First-principles data

At the DFT-PBEsol level, the molybdenum mononitride(10-11) surface (P63/mmc, no. 194) shows a surface energy per unit area of 2.27 J/m2.

According to DFT (r2SCAN), the Ba3YMg4(103) surface (P4/mmm, no. 123) has a surface energy per unit area of 0.57 J/m2.

At the DFT (r2SCAN) level, the Zr4ZnSi(310) surface (P4/mcc, no. 124) shows a surface energy per unit area of 2.00 J/m2.

At the DFT (r2SCAN) level, the NaPt2Ga4(101) surface (Pnma, no. 62) shows a surface energy per unit area of 0.75 J/m2.

At the DFT (r2SCAN) level, the (30-31) surface of Zr3N (P6322) shows a surface energy per unit area of 2.08 J/m2.

At the r²SCAN+rVV10 level, the Hg2CdTe2Se(100) surface (Cmc21, no. 36) shows a surface energy per unit area of 0.23 J/m2.

At the DFT (r2SCAN) level, the (211) surface of Th3Ni3Ge4 (I-43d) (no spin) shows a surface energy per unit area of 1.36 J/m2.

According to DFT (r2SCAN), the Sr3Cu4Ge4(121) surface (Immm, no. 71) has a surface energy per unit area of 0.78 J/m2.

At the DFT (r2SCAN) level, the (103) surface of Pt2Sn (I4/mmm) shows a surface energy per unit area of 1.25 J/m2.

According to DFT (r2SCAN), the TcPdAl2(211) surface (P4/mmm, no. 123) has a surface energy per unit area of 2.31 J/m2.

According to DFT (r2SCAN), the (010) surface of Cd11V(CN2)12 (C2/m) has a surface energy per unit area of 0.56 J/m2.

At the r²SCAN+rVV10 level, the alpha-caesium molybdate(011) surface (Pnma, no. 62) shows a surface energy per unit area of 0.36 J/m2.

At the DFT (r2SCAN) level, the ZrGaGe(118) surface (I41/amd, no. 141) shows a surface energy per unit area of 1.31 J/m2.

According to DFT-PBEsol, the ZrTi4N6(001) surface (Cmcm, no. 63) has a surface energy per unit area of 1.84 J/m2.

At the r²SCAN+rVV10 level, the (03-1) surface of C3H3O3N7 (P-1) shows a surface energy per unit area of 0.15 J/m2.

According to DFT (r2SCAN), the YTa2N4(100) surface (Pnma, no. 62) has a surface energy per unit area of 1.63 J/m2.

According to DFT (r2SCAN), the (311) surface of Hf6Os7Al16 (Fm-3m) has a surface energy per unit area of 2.11 J/m2.

According to DFT (r2SCAN), the (10-14) surface of Fe4Ti2O9 (P-3) has a surface energy per unit area of 0.99 J/m2.

According to DFT (r2SCAN), the Hf2ZrGaN(130) surface (Cmcm, no. 63) has a surface energy per unit area of 1.85 J/m2.

According to r²SCAN+rVV10, the Zr3Pd4(10-10) surface (R-3, no. 148) has a surface energy per unit area of 1.91 J/m2.

At the r²SCAN+rVV10 level, the LaGeS3(10-2) surface (P21/c, no. 14) shows a surface energy per unit area of 0.52 J/m2.

According to DFT (r2SCAN), the Ru7B3(0001) surface (P63mc, no. 186) has a surface energy per unit area of 2.72 J/m2.

At the r²SCAN+rVV10 level, the (11-23) facet of Ga3O3(PO4) (R3m, no. 160) (remark: may be polar) shows a surface energy per unit area of 1.61 J/m2.

At the DFT (r2SCAN) level, the (001) surface of Sc5Cu2 (I4/mmm) shows a surface energy per unit area of 1.18 J/m2.

According to r²SCAN+rVV10, the (10-2) surface of MgGa(HAsO4)(AsO4)·2H2O (P21) (remark: perhaps lowered by a distortion) has a surface energy per unit area of 0.84 J/m2.

At the DFT (r2SCAN) level, the (201) surface of NiSbSe (P213) (no spin) shows a surface energy per unit area of 0.60 J/m2.

At the DFT (r2SCAN) level, the β-boron trioxide(110) surface shows a surface energy per unit area of 0.63 J/m2. When B2O3 (phase not stated) is measured, the mean surface energy is 0.096 J/m² (solid).

According to DFT (r2SCAN), the (10-17) surface of Pd6Te (R-3m) has a surface energy per unit area of 1.18 J/m2.

At the r²SCAN+rVV10 level, the K3GeTe3(111) surface (C2/c, no. 15) shows a surface energy per unit area of 0.34 J/m2.

According to r²SCAN+rVV10, the Li2Mg3Si2(11-20) surface (R3m, no. 160) has a surface energy per unit area of 0.93 J/m2.

According to r²SCAN+rVV10, the YBiTe3(11-20) surface (R3m, no. 160) has a surface energy per unit area of 0.70 J/m2.

At the DFT-PBEsol level, the LiRh2Si2(100) surface (P4/mbm, no. 127) shows a surface energy per unit area of 1.54 J/m2.